Calculated properties

Within r2SCAN meta-GGA, a (110) slab of Heusler InHfAu₂ is found to have a work function of 4.61 eV.
A (10-14) slab of Sc₂AsS [R-3m, No. 166] was studied in r2SCAN meta-GGA, where its work function equals 3.25 eV.
Within r2SCAN meta-GGA, the (107) surface of Ti4Cd3 [I4/mmm] is found to have a work function of 4.32 eV.
A (041) slab of Al₂Cu₅Pd [Pbam, No. 55] was studied in r2SCAN meta-GGA, where its work function equals 4.83 eV.
The (101) surface of CoAl6 [Cmcm] (no spin) was studied in r2SCAN meta-GGA, where its work function equals 4.29 eV.
Within r2SCAN meta-GGA, the (001) surface of Pd4Au3 [C2/m] is found to have a work function of 5.20 eV.
Within r2SCAN+rVV10, a (110) slab of Bi₂TlTe [P4/mmm, No. 123] is found to have a work function of 4.56 eV.
The (31-1) surface of La2Rh2Sn [C2/c] was studied in r2SCAN meta-GGA, where its work function equals 3.26 eV.
A (111) slab of In₃Mg₂Y [Pmmm, No. 47] was studied in r2SCAN meta-GGA, where its work function equals 3.46 eV.
Within r2SCAN meta-GGA, a (001) slab of Ti₂Gd₂O₅Te₂ [I4/mmm, No. 139] is found to have a work function of 5.64 eV.
Within r2SCAN meta-GGA, a (103) slab of Nb₂Si [I4/mcm, No. 140] is found to have a work function of 3.93 eV.
Within r2SCAN meta-GGA, a (1-12) slab of ZnZr₆O [P-1, No. 2] is found to have a work function of 3.59 eV.
Within r2SCAN meta-GGA, a (10-10) slab of SnIrTm [P-62m, No. 189] is found to have a work function of 3.72 eV.
Within r2SCAN+rVV10, a (011) slab of PbHg₅ [Pmmn, No. 59] is found to have a work function of 4.25 eV.
The (10-11) surface of Nb5W3 [R-3m] was studied in r2SCAN meta-GGA, where its work function equals 3.51 eV.
Within r2SCAN meta-GGA, the (001) surface of LaMn2Si2 [I4/mmm] is found to have a work function of 2.23 eV.